First-principles data

At the HISS level, a neutral vanadium-on-Sr antisite defect in SrNi2V2O8 (R-3) (52-atom host supercell) shows a computed gap between filled and empty levels of 3.297 eV, a net spin moment of the cell of 3 μB and a largest spin moment on one atom of 2.278 μB.